Simulation summary

| crystal | space group | system | theory | remark | result |
|---|---|---|---|---|---|
| Sc2Fe5AlB2 | P4/mbm, tetragonal | - | r2SCAN + spin-orbit coupling | - | orbital moments (spins along c, Sc) -0.010 μB; orbital moments (spins along c, Al) -0.001 μB; orbital moments (spins along c, B) -0.001 μB; orbital moments (spins along a, Sc) -0.011 μB; orbital moments (spins along a, Al) -0.002 μB; orbital moments (spins along a, B) -0.002 μB |
| Pt4GaSi | P4/mmm, tetragonal | - | r2SCAN meta-GGA | - | field gradient Vzz (Pt) -1.79 ×10²¹ V/m²; field gradient's asymmetry (Pt) 0.28 |
| La2Sc2Si2N | I4/mmm, tetragonal | - | r2SCAN meta-GGA | - | volume 21.9 Å³ per atom |
| TiFe4Si3 | P4/mmm, tetragonal | - | HSE06 + spin-orbit coupling | - | undoped Seebeck coefficient with scattering by density of states (600 K) 900 μV/K; undoped Seebeck coefficient with scattering by density of states (900 K) 618 μV/K |
| Nd3TaO7 | C2221, orthorhombic | - | r2SCAN meta-GGA | - | electron Frohlich coupling 3.29; electron polaron binding 236 meV; hole polaron mass 6.8 m_e |
| NiPd5 | R32, rhombohedral | - | r2SCAN meta-GGA | - | plasma frequency 4.75 eV; rms Fermi velocity 3.44 ×10⁵ m/s; resistivity times mean free path 10.1 ×10⁻¹⁶ Ω m²; lowest plasma frequency 4.46 eV; highest plasma frequency 4.88 eV; resistivity times mean free path along best axis 9.63 ×10⁻¹⁶ Ω m² |
| Th2CH | P3m1, trigonal | - | r2SCAN meta-GGA | - | energy above hull 16 meV/atom; cohesive energy 5.95 eV/atom; states at Fermi level 0.40 per eV per atom; unenhanced Sommerfeld coefficient 3.80 mJ/(mol K²); density 10.23 g/cm³; formation energy with spin-orbit coupling -0.503 eV/atom |
| a-Hf33.33O66.67 (at.%) | - | Fe_i defect | HSE06 hybrid DFT | this method failed its lab check; a learned potential made the glass | standard deviation over sites of the transition level above valence band (+4/+3) 0.46 eV |
| Ce3RhPt2InPb2 | Amm2, orthorhombic | - | r2SCAN meta-GGA | - | quadrupole coupling size (In) 47.3 MHz; highest NQR line (In) 7.66 MHz; field gradient Vzz (Pb) 12.6 ×10²¹ V/m²; field gradient's asymmetry (Pb) 0.48 |
| MgAg2Au | I-4m2, tetragonal | - | r2SCAN meta-GGA | - | field gradient Vzz (Au) 1.63 ×10²¹ V/m²; field gradient's asymmetry (Au) 0.00; quadrupole coupling size (Au) 21.6 MHz; highest NQR line (Au) 10.8 MHz |
| ordered Cd0.25Zn0.75Se | Amm2, orthorhombic | V_Cd defect | r2SCAN+rVV10 with HSE06 band edges | - | relaxation energy (electron capture at charge -1) 0.28 eV; mean phonon energy (electron capture at charge -1) 18 meV; lower bound on the Huang Rhys factor (electron capture at charge -1) 15.8; classical barrier to nonradiative capture (electron capture at charge -1) 0.56 eV; emission peak if radiative (electron capture at charge -1) 0.80 eV; emission width at 300 K (electron capture at charge -1) 0.29 eV |
| La2Ni4IrSb3 | P-4m2 | - | r2SCAN meta-GGA | - | quadrupole coupling size (Ir) 157 MHz; highest NQR line (Ir) 78.5 MHz |
| α-Zn2V2O7 | C2/c, monoclinic | Mo_V defect, at the allowed chemical potentials that minimize its formation energy | r2SCAN with HSE06 band edges | further charges may be stable | formation energy with Fermi level in mid gap -0.44 eV |
| AgRhGeS4 | Imma, orthorhombic | - | HSE06 + spin-orbit coupling | - | undoped Seebeck coefficient with scattering by density of states (900 K) -822 μV/K |
| Mg2OsH4 | Cmcm, orthorhombic | - | r2SCAN meta-GGA | - | field gradient Vzz (Os) -10.4 ×10²¹ V/m²; field gradient's asymmetry (Os) 0.61 |
| Sc3IrIn3Sn2 | P-62m, hexagonal | - | r2SCAN meta-GGA | - | quadrupole coupling size (Ir) 89.3 MHz; highest NQR line (Ir) 44.6 MHz |